Computed values

Crystal & Space group & Functional & Result \\
\hline
(100)-oriented BaSiTe$_3$ surface & P$\bar{1}$ & r2SCAN+rVV10 & valence band maximum below the vacuum level 4.6 eV \\
Sc$_4$Os$_7$Ge$_6$ & Im$\bar{3}$m & DFT-r2SCAN & mean atomic volume 16 Å³/atom \\
Ag3SbS4 & I-42m & DFT-r2SCAN & mean atomic volume 24 Å³/atom \\
Bi$_2$OSe$_2$ & P4/nmm & vdW-DF3-opt2 & enthalpy of formation -0.7 eV atom⁻¹ \\
double perovskite Ba$_2$NiMoO$_6$ & Fm$\bar{3}$m & r2SCAN+U & shear modulus 77 GPa; modulus of elasticity 195 GPa \\
CaTi$_2$SnO$_6$ & Amm2 & DFT-HSE06 & theoretical E$_{gap}$ 2.9 eV \\
ZrVO4 & P2/c & r2SCAN+U & shear modulus 100 GPa; modulus of elasticity 262 GPa \\
Hf$_2$ZrN$_4$ & Cmcm & DFT-HSE06 & theoretical E$_{gap}$ 0.7 eV \\
NbSbO$_5$ & C2/c & DFT-r2SCAN & net magnetic moment μ 0.0 μ_B/atom \\
RbCrF$_5$ & Pmc2$_1$ & r2SCAN+U & mean atomic volume 15 Å³/atom \\
tetragonal bismuth titanate & - & DFT-r2SCAN & mass loss as O$_2$ in the first decomposition step 5.1 % \\
Ni$_2$HfO$_4$ & Fd$\bar{3}$m & r2SCAN+U & net magnetic moment μ 0.6 μ_B/atom \\